{"formula": "the Si vacancy on Ni/Si-terminated fluorite NiSi2(331)", "case": "ideal cut, lowest-energy termination", "xc": "r2SCAN + transition-state theory with r2SCAN vibrations", "remark": "this method missed its lab check on pure metals' adatoms; this ideal face wouldn't be stable in equilibrium", "log10 D of the defect itself, not weighted by its concentration, in cm²/s at 300 °C across [-110]": -15.6}
{"formula": "Al5Mo", "sg": "R-3c", "case": "Mo_Al–V_Al defect complex", "xc": "RPBE + transition-state theory with r2SCAN vibrations", "remark": "the same calculation in r2SCAN missed its lab check on diffusion in compounds", "log10 of the defect diffusion coefficient along the c axis in cm²/s at 300 °C": -19.8}
{"formula": "aluminum monovacancy on the mixed aluminum–ruthenium termination of Os2Al3-type Ru2Al3(112)", "case": "ideal cut, lowest-energy termination", "xc": "PBEsol + transition-state theory with r2SCAN vibrations", "remark": "the same calculation in r2SCAN missed its lab check on pure metals' adatoms; this ideal face wouldn't be stable in equilibrium; uses lower magnetic states in which it wasn't relaxed", "log10 D of the defect itself, not weighted by its concentration, in cm²/s at 300 °C across [-110]": -17.0, "log10(δD_s / cm³ s⁻¹) at 100 °C across [-110], stoichiometric crystal": -50.8, "log10(δD_s / cm³ s⁻¹) at 300 °C across [-110], stoichiometric crystal": -36.0, "log10(δD_s / cm³ s⁻¹) at 400 °C across [-110], stoichiometric crystal": -31.9}
{"formula": "adatom of lithium on the L12 Al3Li(110) surface terminated by both aluminum and lithium", "case": "top atoms shifted to the lowest form found in the cut's own cell", "xc": "PBEsol + transition-state theory with r2SCAN vibrations", "remark": "the same calculation in r2SCAN missed its lab check on pure metals' adatoms; this form of the face wouldn't be stable in equilibrium", "log10 D of the defect itself, not weighted by its concentration, in cm²/s at 300 °C across [001]": -5.8}
{"formula": "Al adatom on Al-terminated θ-CuAl2(211)", "case": "ideal cut, lowest-energy termination", "xc": "r2SCAN + transition-state theory with r2SCAN vibrations", "remark": "this method missed its lab check on pure metals' adatoms; this ideal face wouldn't be stable in equilibrium", "log10 of the defect diffusivity along [-111] in cm²/s at 300 °C": -7.7}
{"formula": "Cu adatom on fcc Cu(311)", "case": "ideal cut", "xc": "PBEsol + transition-state theory with r2SCAN vibrations", "remark": "the same calculation in r2SCAN missed its lab check", "log10 D of the defect itself, not weighted by its concentration, in cm²/s at 300 °C across [0-11]": -9.5, "log10 of the in-plane surface mass-transfer diffusivity δD perpendicular to [0-11] in cm³/s at 100 °C": -25.4, "log10 of the in-plane surface mass-transfer diffusivity δD perpendicular to [0-11] in cm³/s at 300 °C": -19.5, "log10 of the in-plane surface mass-transfer diffusivity δD perpendicular to [0-11] in cm³/s at 400 °C": -17.9}
{"formula": "Al2Ti", "sg": "Cmmm", "case": "Al interstitial (Al_i), with the a axis shorter than b", "xc": "PBEsol + transition-state theory with r2SCAN vibrations", "remark": "the same calculation in r2SCAN missed its lab check on diffusion in compounds; the barrier is too low for transition-state theory", "log10 of the defect diffusion coefficient along the a axis in cm²/s at 300 °C": -2.5}
{"formula": "CuAl", "sg": "C2/m", "case": "interstitial Cu, cell with β = 125°", "xc": "r2SCAN + transition-state theory with r2SCAN vibrations", "remark": "this method missed its lab check on diffusion in compounds", "log₁₀ of the defect's own diffusivity parallel to b (cm²/s, not multiplied by defect concentration) at 300 °C": -13.9}
{"formula": "ZrSi", "sg": "Cmcm", "case": "Zr on Si's site paired with one Si vacancy", "xc": "r2SCAN + transition-state theory with r2SCAN vibrations", "remark": "this method missed its lab check on diffusion in compounds", "log10 of the defect diffusion coefficient along the a axis in cm²/s at 300 °C": -35.5}
{"formula": "Al3Y", "sg": "P63/mmc", "case": "Al vacancy (V_Al)", "xc": "PBEsol + transition-state theory with r2SCAN vibrations", "remark": "the same calculation in r2SCAN missed its lab check on diffusion in compounds", "log10 of the basal-plane defect diffusion coefficient in cm²/s at 300 °C": -16.9}
{"formula": "surface vacancy on fcc Ir(331)", "case": "ideal cut", "xc": "PBEsol + transition-state theory with r2SCAN vibrations", "remark": "the same calculation in r2SCAN missed its lab check on pure metals' adatoms", "log10 of the defect diffusivity along [-110] in cm²/s at 300 °C": -20.0, "log₁₀ δD (surface mass transport, cm³/s, 100 °C, along [-110])": -48.5, "log₁₀ δD (surface mass transport, cm³/s, 300 °C, along [-110])": -34.9, "log₁₀ δD (surface mass transport, cm³/s, 400 °C, along [-110])": -31.1}
{"formula": "Os2Al3", "sg": "I4/mmm", "case": "V_Os–V_Al complex", "xc": "r2SCAN + transition-state theory with r2SCAN vibrations", "remark": "this method missed its lab check on diffusion in compounds; a lower path may exist; uses lower magnetic states in which it wasn't relaxed; an unusually small prefactor, for which the harmonic approximation is untested", "log10 of the basal-plane defect diffusion coefficient in cm²/s at 300 °C": -18.1}
{"formula": "the Ru adatom on Si-terminated CsCl-type RuSi(210)", "case": "ideal cut, lowest-energy termination", "xc": "r2SCAN + transition-state theory with r2SCAN vibrations", "remark": "this method missed its lab check on pure metals' adatoms; a lower path may exist; uses lower magnetic states in which it wasn't relaxed; this ideal face wouldn't be stable in equilibrium", "log10 D of the defect itself, not weighted by its concentration, in cm²/s at 300 °C across [001]": -29.6, "log10(δD_s / cm³ s⁻¹) at 100 °C across [001], stoichiometric crystal": -67.4, "log10(δD_s / cm³ s⁻¹) at 300 °C across [001], stoichiometric crystal": -46.3, "log10(δD_s / cm³ s⁻¹) at 400 °C across [001], stoichiometric crystal": -40.5}
{"formula": "silicon monovacancy on the mixed silicon–tantalum termination of CuAl2-type Ta2Si(110)", "case": "ideal cut, lowest-energy termination", "xc": "r2SCAN + transition-state theory with r2SCAN vibrations", "remark": "this method missed its lab check on pure metals' adatoms; its lowest form is Ta vacancy plus Ta on Si's site; this ideal face wouldn't be stable in equilibrium", "log10 of the defect diffusivity along [001] in cm²/s at 300 °C": -9.9, "log10(δD_s / cm³ s⁻¹) at 100 °C along [001], stoichiometric crystal": -40.6, "log10(δD_s / cm³ s⁻¹) at 300 °C along [001], stoichiometric crystal": -29.9, "log10(δD_s / cm³ s⁻¹) at 400 °C along [001], stoichiometric crystal": -26.9}
{"formula": "Ni adatom on the Si-terminated (011) surface of MnP-type NiSi", "case": "ideal cut, lowest-energy termination", "xc": "RPBE + transition-state theory with r2SCAN vibrations", "remark": "the same calculation in r2SCAN missed its lab check on pure metals' adatoms", "log10 D of the defect itself, not weighted by its concentration, in cm²/s at 300 °C across [100]": -7.3, "log10(δD_s / cm³ s⁻¹) at 100 °C across [100], stoichiometric crystal": -31.4, "log10(δD_s / cm³ s⁻¹) at 300 °C across [100], stoichiometric crystal": -24.0, "log10(δD_s / cm³ s⁻¹) at 400 °C across [100], stoichiometric crystal": -22.0}
{"formula": "Al3Ni", "sg": "Pnma", "case": "Al on Ni's site paired with one Ni vacancy", "xc": "PBEsol + transition-state theory with r2SCAN vibrations", "remark": "the same calculation in r2SCAN missed its lab check on diffusion in compounds; a lower path may exist", "log10 of the defect diffusion coefficient along the a axis in cm²/s at 300 °C": -25.2}
{"formula": "Ca adatom on the Ca-terminated C15 Al2Ca(100) surface", "case": "ideal cut, lowest-energy termination", "xc": "r2SCAN + transition-state theory with r2SCAN vibrations", "remark": "this method missed its lab check on pure metals' adatoms; uses lower magnetic states in which it wasn't relaxed; this ideal face wouldn't be stable in equilibrium", "base-10 logarithm of the defect's surface diffusion coefficient in cm²/s along the slower of two perpendicular axes at 300 °C": -7.6, "decadic logarithm of δD in cm³ s⁻¹ for mass transport by surface diffusion at 100 °C along the slower of two mutually perpendicular surface axes, with the crystal at stoichiometry": -27.2, "decadic logarithm of δD in cm³ s⁻¹ for mass transport by surface diffusion at 300 °C along the slower of two mutually perpendicular surface axes, with the crystal at stoichiometry": -20.9, "decadic logarithm of δD in cm³ s⁻¹ for mass transport by surface diffusion at 400 °C along the slower of two mutually perpendicular surface axes, with the crystal at stoichiometry": -19.2}
{"formula": "Ni2Si", "sg": "Pnma", "case": "Si on Ni's site paired with one Ni vacancy", "xc": "RPBE + transition-state theory with r2SCAN vibrations", "remark": "the same calculation in r2SCAN missed its lab check on diffusion in compounds", "log₁₀ of the defect's own diffusivity parallel to b (cm²/s, not multiplied by defect concentration) at 300 °C": -12.1}
{"formula": "Rh vacancy on the Al-terminated (111) surface of CsCl-type RhAl", "case": "ideal cut, lowest-energy termination", "xc": "r2SCAN + transition-state theory with r2SCAN vibrations", "remark": "this method missed its lab check on pure metals' adatoms; this ideal face wouldn't be stable in equilibrium", "log10 of the defect diffusion coefficient in cm²/s at 300 °C": -23.3, "log₁₀ δD (surface mass transport, cm³/s, 100 °C, stoichiometric)": -50.9, "log₁₀ δD (surface mass transport, cm³/s, 300 °C, stoichiometric)": -37.2, "log₁₀ δD (surface mass transport, cm³/s, 400 °C, stoichiometric)": -33.4}
{"formula": "surface vacancy on fcc Al(111)", "case": "ideal cut", "xc": "RPBE + transition-state theory with r2SCAN vibrations", "remark": "the same calculation in r2SCAN missed its lab check on pure metals' adatoms", "log10 of the defect diffusion coefficient in cm²/s at 300 °C": -6.3, "log10 of the surface mass-transport diffusion coefficient δD in cm³/s at 100 °C": -23.3, "log10 of the surface mass-transport diffusion coefficient δD in cm³/s at 300 °C": -18.5, "log10 of the surface mass-transport diffusion coefficient δD in cm³/s at 400 °C": -17.1}
{"formula": "YSi", "sg": "Cmcm", "case": "Y vacancy (V_Y)", "xc": "r2SCAN + transition-state theory with r2SCAN vibrations", "remark": "this method missed its lab check on diffusion in compounds; a lower path may exist", "log₁₀ of the defect's own diffusivity parallel to b (cm²/s, not multiplied by defect concentration) at 300 °C": -23.4}
{"formula": "Al4Ca", "sg": "I4/mmm", "case": "Al interstitial (Al_i)", "xc": "PBEsol + transition-state theory with r2SCAN vibrations", "remark": "the same calculation in r2SCAN missed its lab check on diffusion in compounds", "log10 of the basal-plane defect diffusion coefficient in cm²/s at 300 °C": -6.7}
{"formula": "Al3V", "sg": "I4/mmm", "case": "substitutional V on the Al sublattice paired with a single Al vacancy, D022 structure", "xc": "PBEsol + transition-state theory with r2SCAN vibrations", "remark": "the same calculation in r2SCAN missed its lab check on diffusion in compounds; uses lower magnetic states in which it wasn't relaxed", "log10 of the defect diffusion coefficient along the c axis in cm²/s at 300 °C": -13.0}
{"formula": "the Si adatom on Si-terminated R-3m CaSi2(0001)", "case": "ideal cut, lowest-energy termination", "xc": "r2SCAN + transition-state theory with r2SCAN vibrations", "remark": "this method missed its lab check on pure metals' adatoms; this ideal face wouldn't be stable in equilibrium", "log10 of the defect diffusion coefficient in cm²/s at 300 °C": -10.5, "log₁₀ δD (surface mass transport, cm³/s, 100 °C, stoichiometric)": -25.6, "log₁₀ δD (surface mass transport, cm³/s, 300 °C, stoichiometric)": -20.2, "log₁₀ δD (surface mass transport, cm³/s, 400 °C, stoichiometric)": -18.7}
{"formula": "silicon vacancy on the silicon-terminated (10-10) face of C40-type TaSi2", "case": "top atoms shifted to the lowest form found in the cut's own cell", "xc": "RPBE + transition-state theory with r2SCAN vibrations", "remark": "the same calculation in r2SCAN missed its lab check on pure metals' adatoms; a lower form of the defect may exist; this form of the face wouldn't be stable in equilibrium", "log10 of the defect diffusivity along [010] in cm²/s at 300 °C": -10.6, "log10(δD_s / cm³ s⁻¹) at 100 °C along [010], stoichiometric crystal": -27.3, "log10(δD_s / cm³ s⁻¹) at 300 °C along [010], stoichiometric crystal": -21.1, "log10(δD_s / cm³ s⁻¹) at 400 °C along [010], stoichiometric crystal": -19.4}
{"formula": "Al8Mo3", "sg": "C2/m", "case": "Mo vacancy, cell with β = 101°", "xc": "RPBE + transition-state theory with r2SCAN vibrations", "remark": "the same calculation in r2SCAN missed its lab check on diffusion in compounds; a lower path may exist; uses lower magnetic states in which it wasn't relaxed", "log10 of the defect diffusion coefficient along the c axis in cm²/s at 300 °C": -34.4}
{"formula": "PdSi", "sg": "Pnma", "case": "Pd interstitial (Pd_i)", "xc": "r2SCAN + transition-state theory with r2SCAN vibrations", "remark": "this method missed its lab check on diffusion in compounds", "log₁₀ of the defect's own diffusivity parallel to b (cm²/s, not multiplied by defect concentration) at 300 °C": -13.8}
{"formula": "the Ir adatom on Ir/Si-terminated MnP-type IrSi(010)", "case": "ideal cut", "xc": "PBEsol + transition-state theory with r2SCAN vibrations", "remark": "the same calculation in r2SCAN missed its lab check on pure metals' adatoms; the perfect crystal would probably distort at 0 K; a lower path may exist; this ideal face wouldn't be stable in equilibrium; the crystal distorts easily, so it may depend on the cell", "log10 D of the defect itself, not weighted by its concentration, in cm²/s at 300 °C across [100]": -22.8}
{"formula": "Al vacancy on Al/Ni-terminated D513 Ni2Al3(01-11)", "case": "ideal cut, lowest-energy termination", "xc": "PBEsol + transition-state theory with r2SCAN vibrations", "remark": "the same calculation in r2SCAN missed its lab check on pure metals' adatoms; its lowest form is Ni vacancy plus Ni on Al's site; a lower form of the defect may exist; this ideal face wouldn't be stable in equilibrium", "log10 of the defect diffusivity along [100] in cm²/s at 300 °C": -7.6, "log10(δD_s / cm³ s⁻¹) at 100 °C along [100], stoichiometric crystal": -36.7, "log10(δD_s / cm³ s⁻¹) at 300 °C along [100], stoichiometric crystal": -26.9, "log10(δD_s / cm³ s⁻¹) at 400 °C along [100], stoichiometric crystal": -24.2}
{"formula": "Ru2Si", "sg": "Pnma", "case": "V_Ru–V_Si complex", "xc": "PBEsol + transition-state theory with r2SCAN vibrations", "remark": "the same calculation in r2SCAN missed its lab check on diffusion in compounds; its lowest form is 2 × Ru vacancy plus Ru on Si's site; a lower path may exist", "log10 of the defect diffusion coefficient along the a axis in cm²/s at 300 °C": -19.3}
{"formula": "silicon vacancy on the silicon-terminated (130) face of C49-type ZrSi2", "case": "ideal cut, lowest-energy termination", "xc": "RPBE + transition-state theory with r2SCAN vibrations", "remark": "the same calculation in r2SCAN missed its lab check on pure metals' adatoms; a lower path may exist; this ideal face wouldn't be stable in equilibrium", "log10 D of the defect itself, not weighted by its concentration, in cm²/s at 300 °C across [001]": -17.0}
{"formula": "Ni5Al3", "sg": "Cmmm", "case": "Al vacancy (V_Al), with the a axis shorter than b", "xc": "PBEsol + transition-state theory with r2SCAN vibrations", "remark": "the same calculation in r2SCAN missed its lab check on diffusion in compounds", "log10 of the defect diffusion coefficient along the c axis in cm²/s at 300 °C": -14.1}